Simulation summary

When Si at the C position in C2 Ca1 Cd1 O6 (R-3) (sublattice concentration 1/8) is calculated with vdW-DF-cx, the computed largest gap near E$_F$ is 3.281 eV and the computed HOMO-LUMO energy gap ΔE$_{HL}$ is 3.281 eV.
We ran PBEsol on a (100)-oriented surface of In$_4$GaSb$_5$ (indium gallium antimonide) (Imm2) (t$_{film}$ = 9.1 Å) and found that its average nearest-neighbour interatomic distance is 2.748 Å, its film thickness (nucleus to nucleus) is 7.628 Å and its minimum distance between any two atoms is 2.636 Å.